Calculated properties

When C diffusion along the Σ7 (21-30)[0001] symmetric tilt grain boundary in hcp Ru is calculated with r²SCAN (remark: this method missed its lab check), the segregation energy from its most stable site in bulk Ru (negative if bound) is -1.29 eV.